F-43m phase of BP with Te-for-P substitution at 6.25% of the P positions (doping level 2.7×10²¹ cm⁻³), periodic charge-neutral doping, pristine r2SCAN lattice constants, SOC not included by HSE06 on r²SCAN geometries (remark: not checked against measurements) → number of delocalised electrons contributed per dopant 1, theoretical host Eg without dopants 1.962 eV
cubic scandium trialuminide (Pm-3m), randomly located fluorine interstitial defects (F_i), concentration of 2.9 per 100 host sites by PBEsol (remark: the interstitials may not be on their most stable site) → typical dNN(F–F) 6.14 angstrom, typical shortest F–Sc distance for each F atom 2.36 angstrom, typical shortest F–Al distance for each F atom 1.85 angstrom, typical dNN(Sc–Sc) 4.06 angstrom, typical shortest Sc–Al distance for each Sc atom 2.84 angstrom, typical dNN(Al–Al) 2.83 angstrom
silicon dioxide, Si PKA, 180-atom α-quartz-type supercell at 0 K, 35.7 eV transferred to a primary knock-on atom with 4 bonded O neighbors, impulse tilted approx. 3° from [11-20] and 56° from the direction toward one of them, Si atom at forward distance 4.9 Å and perpendicular distance 0.3 Å, individual trajectory by RPBE on r²SCAN geometries (remark: not checked against measurements) → excess energy of the relaxed damaged cell over the undamaged cell 7.13 eV
HfB2 (P6/mmm), C migration by the interstitial mechanism, in the slowest direction, along [001] by r²SCAN+rVV10 + harmonic transition-state theory on rescaled r²SCAN geometries and vibrations (remark: not checked against measurements; most of the impurity would be trapped at vacancies, so a measured diffusivity would be lower) → log10 of the diffusion coefficient in m²/s at 100 °C -34.8, log10 of the diffusion coefficient in m²/s at 400 °C -21.9, log10 of the diffusion coefficient in m²/s at 800 °C -15.9, activation energy for diffusion from the Arrhenius slope at 400 °C 2.15 eV, common logarithm of the diffusion frequency factor D₀ in m²/s at 400 °C -5.8
gaseous VH(vinyl)3, name: hydridotrivinylvanadium by binary-encounter-Bethe (BEB) theory on Hartree-Fock orbitals with an ωB97M-V threshold (remark: not checked against measurements) → Maxwellian electron-impact ionization rate coefficient at Te = 2 eV 6.5e-16 m³/s, Maxwellian electron-impact ionization rate coefficient at Te = 3 eV 4.7e-15 m³/s, Maxwellian electron-impact ionization rate coefficient at Te = 5 eV 2.8e-14 m³/s, Maxwellian electron-impact ionization rate coefficient at Te = 10 eV 1.3e-13 m³/s
Si(100)-(2×1), with one F on each dimer atom, etch step (*Si)2CF2 → the surface without it + CF2(g) (CF2 leaving; once the site has reacted with 1 F2; C in place of the reacting Si atom), 1.18 nm² cell by r²SCAN+rVV10 → zero-point energy change of reaction, to the separated products -0.11 eV
beta-gallia, N_O–H_i center, oxygen site having 3 gallium neighbours, mean distance 1.91 Å, excess of spin-up over spin-down worth 1 μB at charge +3 and 0 μB at charge +2, charge +2 relaxed to a metastable form by r2SCAN (remark: the pair isn't bound at some charges; from an extrapolated curve; such values missed their lab check) → E(q = +3, Req of q = +2) − E(q = +3, Req of q = +3) 1.65 eV, S (q = +3, from the q = +2 geometry) 49
wurtzite aluminum nitride, Sc_Al–Si_Al center, in the q = -1 charge state by r2SCAN → atoms-in-molecules (AIM) charge of one aluminum atom 4.8 Å from the defect's center 2.39 e
gas-phase fragmentation of SiH(NiPr2)⁺ to neutral SiH and a rearranged NiPr2⁺ ion by ωB97M-V//ωB97X-D3(BJ) (remark: not checked against measurements) → E_diss at 0 K 0.90 eV
Sc_Mo in Mo3Si(110) (Si-terminated, site depth 1.5 Å) by BEEF-vdW on rescaled rev-vdW-DF2 geometries (remark: the same calculation in rev-vdW-DF2 missed its lab check on pure metals) → reaction energy ΔE for host + Sc(s) → Sc-substituted host + Mo(s) -0.04 eV, ΔE_seg (this site minus the equivalent site at 4.1 Å depth) -0.02 eV
reaction Rh(acac)(cod)* + O* → Rh(CH3C(O)CHC(CH2)O)(cod)* + OH* on Rh(211), acac: acetylacetonate, cod: 1,5-cyclooctadiene by r²SCAN+rVV10//rev-vdW-DF2 (remark: this method puts whole depositions too far uphill; the slab's lower magnetic state isn't used) → reaction energy at infinite separation of the adsorbed species -0.74 eV
germanium (Fd-3m), ordered Sn-for-Ge substitution (1 per 8 Ge sites), neutral Ge7Sn supercell, space group P-43m, (111)[11-2] shear, all other stress components relaxed by r2SCAN → separation of the germanium–tin neighbours most extended by the load when sheared to 0% strain 2.595 angstrom, separation of the germanium–tin neighbours most extended by the load when sheared to 1.4% strain 2.598 angstrom, separation of the germanium–tin neighbours most extended by the load when sheared to 3.5% strain 2.603 angstrom, separation of the germanium–tin neighbours most extended by the load when sheared to 7% strain 2.611 angstrom, separation of the germanium–tin neighbours most extended by the load when sheared to 10.5% strain 2.619 angstrom, separation of the germanium–tin neighbours most extended by the load when sheared to 14% strain 2.628 angstrom
second intermediate formed when the Si–N bond of the silicon nitride cluster model SiF3–NHSi(NH2)3 is cleaved by acid hydrolysis with H3O⁺ in water, 3 further explicit waters, etchant at 1 mol/L, associative path; at this point: adduct by B3LYP-D4/C-PCM → Si–N_LG distance (LG: leaving group) 1.744 angstrom, internuclear separation R(Si–O) of the new bond 1.681 angstrom, angle subtended at the central atom by the added group and the leaving group 121 degrees
amorphous-phase HfSiO4, reaction Si-O + CH3OH → Si-OCH3 + H-O of one molecule with one Si-O bond, one typical scissile bond of 1.63 Å, first coordination shell of the attacked Si: 4 O, of the leaving O: 1 Si and 1 Hf subtending 137° by transition-state theory on r²SCAN+rVV10 (remark: not checked against measurements; a learned potential made the glass; other bonds change too; the highest of 2 saddles; includes the molecule's move from another atom, where it may react more easily; the attacked bond doesn't fully break; a higher saddle may lie on the way; no tunnelling or back reaction) → lg A at 25 °C (prefactor A in s⁻¹, incl. ZPVE contribution) 12.2, lg A at 400 °C (prefactor A in s⁻¹, incl. ZPVE contribution) 12.4, lg A at 900 °C (prefactor A in s⁻¹, incl. ZPVE contribution) 12.5
ZrCp(NMe2)3 adsorbed on aminated monoclinic HfO2(001), with 3.8 bridging NH2 and 3.8 bridging OH per nm², not dissociated, surface concentration 0.95E14 cm-2 by RPBE-D3//r²SCAN+rVV10 (remark: not checked against measurements; the surface is metastable, as it has a lower form) → adsorption energy E_ads (negative = exothermic) -1.15 eV
germanium-doped InAlP2 (P-4m2) containing 6.8×10²⁰ cm⁻³ of substitutional Ge_Al (6.25% of that sublattice), periodically doped ordered alloy, neutral impurities, r2SCAN cell parameters from before doping, excluding SOC by LAK on r²SCAN geometries (remark: not checked against measurements; other states lie between the host-like edges) → theoretical change in Eg with doping (host-like valence edge to host-like conduction edge) -0.010 eV
Si2H6 on Ru(10-15) with 8.9 preadsorbed O atoms per nm², 1.35 nm² of surface per periodic cell by optB88-vdW//rev-vdW-DF2 (remark: the same calculation in rev-vdW-DF2 missed its lab check on clean surfaces; it may split as it lands; the search may have missed a lower arrangement of the layer) → E_ads (negative if bound) -1.10 eV
gaseous RuHF3, name: trifluorohydridoruthenium by binary-encounter-Bethe (BEB) theory on G0W0 levels//ωB97X-D3(BJ) (remark: not checked against measurements; a ground state's spin is unsure) → σ_ion (total, electron impact, 100 eV) 9.03 Å², σ_ion (total, electron impact, 200 eV) 8.11 Å², σ_ion (total, electron impact, 500 eV) 5.28 Å², σ_ion (total, electron impact, 1000 eV) 3.34 Å²
amorphous Al2O3 with 7.2 OH per nm², Zr atom (in C11H24N3Zr; bonded to 3 N and 5 C, and to O of the surface) of reacted ZrCp(NMe2)3 (turned into C11H24N3Zr (with H from the slab, on O)), coverage 0.45 per nm² by HSE06 ΔSCF on r²SCAN+rVV10 geometries (remark: its lab check passed, but had no case like this; one small patch, and a learned potential made the glass; the surface is metastable, as it has a lower form; its calibration, in a metal, may not carry over; other products may be lower; less sure for a transition metal in a compound) → Zr 3d5/2 BE (vs. E_vac of the adsorbate-free surface, one-point calibration to experiment) 186.28 eV
near-interface N dangling bond back-bonded to two Si for Si3N4 on Si(001), 3.0 Å into the amorphous Si3N4 from interface 1, total charge 0, reaction: N-H + H′2 → N-H′ + HH′ by r2SCAN (remark: one path at one site in one model; the products have a lower arrangement; not checked against measurements) → reverse energy barrier 1.61 eV, energy of the final state relative to the initial state 0.40 eV
clean cubic TaN(100) in a distorted geometry, surface Ta atom (bonded to 5 N, and to Cl and Mo of the adsorbate; 0.4 Å below the adsorbate-free surface's top heavy atom) beside intact adsorbed MoOCl4, areal coverage of 0.65 per square nanometer by PBEsol ΔSCF on r²SCAN+rVV10 geometries (remark: its lab check passed, but had no case like this; the thin slab distorts; the surface is metastable, as it has a lower form; partly dissociated, with a bond stretched by over 18%; the slab is probably too thin, so it may be 0.4 eV off; at best metastable, as a reacted form is lower) → ΔBE(Ta 4f7/2) vs. the substrate peak 0.06 eV
4H-silicon carbide, pair made of vanadium replacing Si and the C self-interstitial, 4H polytype, charge +1, spin 1, on the quasi-cubic site of Si, about C3v symmetry, nucleus: C with 1 C at 1.32 Å and 1 V at 1.75 Å, part of the defect, 1.75 Å from the atom with the most spin by r²SCAN on HSE06 geometries (remark: the ground state is unsure; in a test radical the isotropic part was over 25% off the all-electron value) → carbon-13 contact hyperfine coupling 22.3 MHz, dipolar ¹³C hyperfine coupling constant T (A∥ = a_iso + 2T) -9.40 MHz
amorphous InGaO_x (In/Ga = 1/1), O atom (neighbours Ga at 1.86 Å (which has 4 O), Ga at 1.93 Å (4 O), In at 2.15 Å (5 O); 2.95 Å from the defect) at an O vacancy with one H 3.2 Å away (charge 0; as H on metal; the missing O was bonded to 1 In and 2 Ga; the metals nearest to the vacant site are In at 1.6 Å, Ga at 2.0 Å, Ga at 2.7 Å, Ga at 3.5 Å and In at 3.7 Å) by r2SCAN (remark: not checked against measurements; a learned potential made the glass; this form is never the stable one in HSE06) → ¹⁷O isotropic hyperfine coupling constant -44.7 MHz, ¹⁷O hyperfine principal value (smallest in magnitude) -33.3 MHz, ¹⁷O hyperfine principal value (intermediate in magnitude) -33.7 MHz, principal value of A(¹⁷O) with the largest magnitude -67.1 MHz
In2O3 with an amorphous structure, In atom (bonded to 4 O and 1 H; to 5 O without the defect; 2.08 Å from the defect) at an O vacancy holding one H (charge +1; as H on metal; the missing O was bonded to 4 In; nearest metals In at 2.2 Å, In at 2.3 Å, In at 2.3 Å, In at 2.6 Å and In at 3.9 Å) by r2SCAN (remark: such values missed their lab check, which had only other elements; a learned potential made the glass) → ¹¹⁵In quadrupolar coupling constant C_Q -248 MHz, electric field gradient asymmetry parameter 0.41
heterostructure of SiO2 on 4H-SiC with (11-20) substrate orientation, Si atom (bonded to 3 O at 1.58 to 1.68 Å and 1 Si at 2.33 Å; 1.4 Å from the defect's centre; 1.6 Å into the amorphous SiO2 from the interface) at an O vacancy (charge 0; 2.0 Å into the amorphous SiO2 from the interface) in a stack by HSE06 (remark: one small model of the interface) → silicon partial atomic charge (IAO scheme, ground state) 1.42 e
substitutional Au at the Σ5(310)[001] symmetric tilt grain boundary in fcc Cu, boundary decorated with one Au atom per 0.20 nm², elongated along its normal at 0 K with the cross-section held fixed, bicrystal cell of 40 sites, smallest width 3.6 Å, interboundary distance 12 Å by PBEsol (remark: not checked against measurements; too small to tell from the scatter between runs) → gain in theoretical tensile strength over the clean boundary (negative if weakened) 0.6 %
reaction Co(acac)3* → Co(acac)2* + acac* on Co/Si-terminated CoSi(100) precovered with 2.6 CH3 per nm², 1.56 nm² cell, acac: acetylacetonate by harmonic transition-state theory on RPBE//rev-vdW-DF2 (remark: the surface itself rearranges; DFT didn't follow the whole path; an earlier saddle may be higher; may be too fast, as any rise to the separated fragments isn't counted; the reactant is unbound in this method, so this means little) → log10 of the rate constant of the forward reaction in s⁻¹ at 200 °C -1.3, log10 of the rate constant of the forward reaction in s⁻¹ at 300 °C 1.1, log10 of the rate constant of the forward reaction in s⁻¹ at 400 °C 2.7
a-In–Ga–Zn–O with cation ratio In:Ga:Zn = 1:1:2, Ga atom (bonded to 4 O; 3.55 Å from the defect) at an O vacancy (charge +2; the missing O was bonded to 1 In and 2 Zn; nearest metals Zn at 2.0 Å, Zn at 2.4 Å, In at 2.7 Å, Ga at 3.1 Å and Ga at 3.5 Å) by HSE06 on r²SCAN geometries (remark: such values missed their lab check; a learned potential made the glass) → nuclear quadrupole coupling constant C_Q of ⁷¹Ga -8.7 MHz
a-In–Ga–Zn–O with cation ratio In:Ga:Zn = 3:1:1, In atom (neighbours O at 2.11, 2.12, 2.18, 2.19 and 2.45 Å; H at 1.85 Å; nearest metal Zn at 3.18 Å; 1.85 Å from the defect) at an O vacancy holding one H (charge -1; as H on metal; the missing O was bonded to 3 In and 1 Zn; nearest metals In at 2.0 Å, Zn at 2.2 Å, In at 2.3 Å, In at 2.3 Å and Ga at 3.0 Å) by HSE06 ΔSCF on r²SCAN geometries (remark: not checked against measurements; a learned potential made the glass; it may ionize in a larger cell; metals trap two of the electrons, and in HSE06 such forms are almost never as stable as charge +1; includes a lasting rearrangement of the glass; without the cell's charged background, about 0.2 eV higher per unit of positive charge) → core-electron binding energy shift ΔCEBE of In 3d from the In mean in the defect-free film -0.27 eV
amorphous InZnO_x (In/Zn = 1/5), In atom (bonded to 5 O; 2.76 Å from the defect) at an O vacancy holding two H (charge +2; as one H on metal and a hydroxyl; the missing O was bonded to 4 Zn; nearest metals Zn at 1.9 Å, Zn at 2.0 Å, Zn at 2.2 Å, Zn at 2.4 Å and Zn at 2.7 Å) by r2SCAN (remark: such values missed their lab check, which had only other elements; a learned potential made the glass) → ¹¹⁵In quadrupolar coupling constant C_Q 190 MHz, electric field gradient asymmetry parameter 0.56
acid hydrolysis of the Si–O bond in the SiO2 cluster model SiF3-OSi(OH)3 by aqueous H3O⁺, 1 additional explicit water molecule(s), etchant 1 mol/L, associative pathway by PBE0-D3(BJ)/SMD//B3LYP-D4 (remark: this method missed its lab check; with so few waters the separated reactants lie too high, so the etchant seems too reactive) → relative Gibbs energy of the pre-reactive complex (25 °C, separated reactants as zero) 25.4 kJ mol⁻¹, ΔG_TS1 relative to the sum of the isolated reactants (Si–O bond making, T = 25 °C) 62.4 kJ mol⁻¹, free-energy difference at 25 °C (first intermediate, an adduct, minus separated reactants) 59.4 kJ mol⁻¹, Gibbs free energy of TS2 (2 H transfers) relative to the separated reactants at 25 °C 106.5 kJ mol⁻¹, ΔG(separated reactants → adduct Int2) at 25 °C 78.2 kJ mol⁻¹, relative Gibbs energy of TS3 (Si-O scission, 25 °C, separated reactants = 0) 78.9 kJ mol⁻¹
VSi2 (P6222), C40 structure, in shear on (0001) along [-12-10], other stresses relaxed by PBEsol → true shear stress τ at γ = 19.2% 22.9 GPa, true shear stress τ at γ = 20% 22.9 GPa, true shear stress τ at γ = 21% 22.8 GPa, true shear stress τ at γ = 24.5% 9.19 GPa